{"compound": "ZnHf4N3", "space_group": "P63/mmc", "system": "Mg substitutional on Zn, 1 out of 6", "method": "r2SCAN+rVV10", "substitution energy [eV]": 0.67}
{"compound": "Nb4TiC4", "space_group": "I4/m", "system": "B substitutional on C, 1 out of 16", "method": "HSE", "substitution energy [eV]": 0.18}
{"compound": "Ca4Cu", "space_group": "Pm-3m", "system": "Li substituting for Cu, 1 in 8", "method": "HSE", "remark": "doubtful: it includes the strain energy of another functional's geometry", "substitution energy [eV]": 0.80}
{"compound": "Cs3CdCl5", "space_group": "I4/mcm", "system": "Li substituting for Cd, 1 in 4", "method": "SevenNet-0 (machine-learned potential)", "substitution energy [eV]": -0.47}